Simulation summary

Calculations on WB₂O₆ in P2/c, monoclinic with DFT (r2SCAN) yield a mean surface energy of the equilibrium morphology of 0.46 J m-2, a percentage of total facet area from the dominant form in the equilibrium morphology of 54 %, an equilibrium crystal shape (ECS) flatness of 2.2, an elongation of the crystal's equilibrium form of 1.41, an equilibrium crystal shape (ECS) sphericity Ψ of 0.74 and a nanoparticle formation energy (size 5 nm) of -2.347 eV atom⁻¹.
Calculations on BaNi₅Ga₃ in Pmm2, orthorhombic with DFT (r2SCAN) yield a magnetic moment per atom of 0.00 Bohr magnetons per atom.